Calculations on negative charge carriers (e⁻) in orthorhombic CdC₁₀N₂H₈I₂ [Cmmm, No. 65] with HSE06+SOC yield a thermoelectric power (TEP) at 300 K with doping of 1e+18 per cubic centimetre of -655 μV/K, a thermoelectric power (TEP) at 300 K with doping of 1e+19 per cubic centimetre of -457 μV/K, a thermoelectric power (TEP) at 300 K with doping of 1e+20 per cubic centimetre of -262 μV/K and a thermoelectric power (TEP) at 300 K with doping of 1e+21 per cubic centimetre of -83 μV/K.